Simulation summary

monoclinic Pb2O3 (100) grown on rhombohedral SrCN2 (01-12) by r2SCAN+rVV10 with HSE06 band edges → band offset VBM(film) − VBM(substrate) -0.751 eV, band offset CBM(film) − CBM(substrate) -3.17 eV
Pnma SrSnO3(001) on I-42d CuInSe2(110) by r2SCAN+rVV10 with HSE06 band edges → band offset VBM(film) − VBM(substrate) -2.45 eV, band offset CBM(film) − CBM(substrate) 0.381 eV
P-3m1 CaCd2As2(0001) on P63/mmc WSe2(0001) by r2SCAN+rVV10 with HSE06 band edges → band offset VBM(film) − VBM(substrate) 1.07 eV, band offset CBM(film) − CBM(substrate) 0.557 eV
monoclinic Y2Si2O7 (110) grown on triclinic CaGe2O5 (10-1) by r2SCAN+rVV10 with HSE06 band edges → band offset VBM(film) − VBM(substrate) -0.205 eV, band offset CBM(film) − CBM(substrate) 1.74 eV